DFT results

crystal & symmetry & case & theory & remark & result \\
\hline
orthorhombic ZrSi$_2$ & #63 & yttrium impurity atoms dissolved, chemical potentials bounded by the elemental phases or spontaneous vacancy formation, competing compounds not considered & r²SCAN & this method missed its lab check & equilibrium activation energy of diffusion by Zr vacancies, from its most stable site (Zr-rich) 8.15 eV; equilibrium activation energy of diffusion by Zr vacancies, from its most stable site (Si-rich) 6.56 eV \\
cubic ZrC & #225 & rhodium impurity atoms dissolved, chemical potentials bounded by the elemental phases or spontaneous vacancy formation, competing compounds not considered & r²SCAN & this method missed its lab check; this route is in doubt & equilibrium activation energy of diffusion by Zr vacancies, from its most stable site (Zr-rich) 11.20 eV; equilibrium activation energy of diffusion by Zr vacancies, from its most stable site (C-rich) 9.59 eV \\